DFT results

Within r2SCAN with semicore states, an O atom (bonded to 2 Ga and 1 Zn at 1.82 to 2.00 Å) (the higher in coupling of 2 such) in amorphous Ga-Zn oxide (Ga:Zn = 5:1) (defect-free, quenched sample 8) (remark: such values missed their lab check; a learned potential made the glass) is found to have a ¹⁷O quadrupole coupling constant (C_Q) of 5.70 MHz.
An O atom (neighbours Ga at 1.84 Å (which has 4 O), Ga at 1.89 Å (4 O), In at 2.20 Å (5 O); 2.44 Å from the defect) at an O vacancy (charge +2; the missing O was bonded to 3 Ga; nearest metals Ga at 2.1 Å, Ga at 2.6 Å, Ga at 2.7 Å, Ga at 3.1 Å and Ga at 3.4 Å) in amorphous In-Ga mixed oxide with a molar In-to-Ga ratio of 1:5 was studied in LAK with a full core hole on r2SCAN geometries (remark: such values missed their lab check; a learned potential made the glass; includes a lasting rearrangement of the glass), where its change in oxygen K-edge X-ray absorption onset energy from that of the same atom without the defect equals 0.43 eV and its shift of the intensity-weighted mean energy of the O K-edge absorption vs. the same atom with the defect absent equals -0.45 eV.
An In atom (with a share of the trapped electrons; neighbours O at 2.09, 2.12, 2.25 and 2.30 Å; nearest metal In at 2.82 Å; 2.74 Å from the defect) at interstitial H (charge -1; as a hydroxyl; nearest metals Ga at 2.5 Å, Ga at 2.6 Å, In at 2.7 Å, In at 3.2 Å and Ga at 3.2 Å) in amorphous In-Ga mixed oxide with a molar In-to-Ga ratio of 1:2 was studied in DFT (r2SCAN) (remark: not checked against measurements; a learned potential made the glass; metals trap two of the electrons, and in HSE06 such forms are almost never as stable as charge +1; without the cell's charged background, about 0.2 eV higher per unit of positive charge; with the core hole its sign may differ), where its initial-state chemical shift of the In 1s binding energy from its mean in the defect-free film equals 0.07 eV and its In 1s BE shift (initial state only, same atom, defective minus pristine) equals -0.20 eV.
The N–Si complex (N$_{O}$–Si$_{Zr}$) in m-ZrO$_2$ (charge +2, spin 1/2, on the O site with 3 Zr at a mean 2.09 Å, about C1 symmetry, nucleus: Zr with 6 O at 2.05 to 2.28 Å and 1 N at 2.24 Å, 2.24 Å from the atom with the most spin) was studied in r2SCAN on HSE06 geometries, where its ⁹¹Zr quadrupole coupling constant C$_Q$ equals 28.9 MHz and its N↑ − N↓ in the atom's Voronoi cell equals -0.010 electrons.
Within r2SCAN with semicore states, an In atom (bonded to 4 O at 2.06 to 2.09 Å) in a-In–Ga–Zn–O with cation ratio In:Ga:Zn = 4:1:1 (pristine structure from quench run 7) (remark: such values missed their lab check, which had only other elements; a learned potential made the glass) is found to have a ¹¹⁵In nuclear quadrupole coupling constant (C_Q) of -184 MHz.
atomic Ge incorporated interstitially in silicon-rich a-SiN:H ([H] = 13 at.%) (mean of per-cell minimum-energy sites) was studied in DD-PBE0 on r2SCAN geometries (remark: not checked against measurements; the glass is a bond-switching model; a charge between them is left out, as it didn't stay on the guest), where its (+4/+2) level relative to the valence band maximum equals 0.10 eV.
The recoil ejection of As from the surface of clean (110) surface of In$_{0.5}$Ga$_{0.5}$As (kick 25° from the outward normal at a random open azimuth to the As atom, which has 2 As-In and 1 As-Ga bonds to the surface and is outermost, 1.46 nm² cell at 0 K) was studied in r2SCAN molecular dynamics (remark: not checked against measurements; from the kinematics of one elastic head-on hit from behind, so not a sputtering threshold), where its minimum He projectile energy E$_{min}$ for the threshold recoil equals 39.3 eV, its minimum Ne projectile energy E$_{min}$ for the threshold recoil equals 11.3 eV, its minimum Ar projectile energy E$_{min}$ for the threshold recoil equals 8.33 eV, its minimum Kr projectile energy E$_{min}$ for the threshold recoil equals 7.58 eV, its minimum Xe projectile energy E$_{min}$ for the threshold recoil equals 8.17 eV and its critical electron-beam energy for recoil ejection equals 214 keV.
Within r2SCAN+rVV10, isolated Ta(ads) on biaxially strained Ru(0001) (ε = −1.5%, compressive) is found to have a nearest-neighbor Ru distance at the lowest-energy site of 2.38 angstrom, a z$_{ad}$ − z$_{top}$(clean) at the lowest-energy site of 1.83 angstrom, a Bader partial charge at the energetically preferred site of 0.88 e, an absolute Hirshfeld spin moment of the adatom at its most stable site of 0.00 μB and an E$_{hcp}$ − E$_{fcc}$ of -0.444 eV.
IrCp(CO)2 adsorbed on Ir(111) precovered with 7.4 O per nm² (1.61 nm² surface supercell) was studied in rev-vdW-DF2 (remark: this method missed its lab check on clean surfaces), where its adsorption energy, with more negative values meaning stronger binding equals -2.33 eV.
The In–Mg complex (In$_{Ga}$–Mg$_{Ga}$) in wurtzite GaN (charge 0, spin 1/2, about C1 symmetry, nucleus: Ga with 4 N at 1.92 to 1.95 Å, 5.05 Å from the atom with the most spin) was studied in r2SCAN on HSE06 geometries (remark: may not be the lowest state of this charge; the cell is far too small for this state; sensitive to the k-mesh), where its nuclear quadrupole coupling constant (NQCC) of gallium-69 equals -8.85 MHz and its N↑ − N↓ in the atom's Voronoi cell equals -0.001 electrons.
As on O's site in alpha-Al2O3 in R-3c (net spin 1 μB at charge +2 and 0 μB at charge +1) was studied in hybrid DFT (HSE06) (remark: one charge is never the lowest (negative U)), where its (+2/+1) level relative to the valence band maximum equals 3.02 eV and its (+2/+1) level's depth below the conduction band minimum equals 5.09 eV.
Within DFT (r2SCAN), a Ga atom (neighbours O at 1.90, 1.91, 1.93, 1.94 and 2.04 Å; nearest metal Zn at 3.06 Å) in a-In–Ga–Zn–O with cation ratio In:Ga:Zn = 2:1:2 (pristine structure from quench run 7) (remark: not checked against measurements; a learned potential made the glass) is found to have an initial-state chemical shift of the Ga 1s binding energy from its mean in the defect-free film of -0.35 eV.
Within r2SCAN on r2SCAN+rVV10 geometries, a Ti atom (bonded to 4 O, and to O of the surface) of intact adsorbed Ti(OiPr)4 on clean (100) surface of MgO (adsorbed at an areal density of 0.57/nm²) is found to have a ground-state q$_{Bader}$(Ti) of 2.24 e.
the reaction Ti(CH3)2Cp2* → Ti(CH2)(CH3)Cp2* + H* on Si-terminated C54-TiSi2(111) precovered with 2.8 (Cp) per nm² (1.82 nm² cell) was studied in harmonic transition-state theory on optB88-vdW//rev-vdW-DF2 (remark: the same calculation in rev-vdW-DF2 missed its lab check on clean surfaces' barriers; the layer rearranges into a higher form than its reference, and a lower one may exist; any barrier to entering the layer is left out; may be too fast, as any rise to the separated fragments isn't counted), where its decadic logarithm of the reactive sticking coefficient at 300 °C in the absence of blocking by the layer equals -6.5.
Within optB88-vdW//rev-vdW-DF2, AlH(CH$_3$) adsorbed on the mixed aluminum/nickel-terminated (110) face of NiAl already covered with 3.2 PF$_3$ species per square nanometer (0.94 nm² surface supercell) (remark: the same calculation in rev-vdW-DF2 missed its lab check on clean surfaces) is found to have a formation energy with respect to solid Al and gas-phase CH$_4$ of -0.76 eV and an adsorption energy penalty vs. the clean surface (positive = weaker binding) of -0.22 eV.
Within LAK on r2SCAN geometries, an O atom (bonded to 4 In at 2.18 to 2.26 Å) in amorphous In-Ga mixed oxide with a molar In-to-Ga ratio of 3:1 (pristine structure from quench run 5) (remark: such values missed their lab check; a learned potential made the glass) is found to have a ¹⁷O quadrupole coupling constant (C_Q) of -2.55 MHz.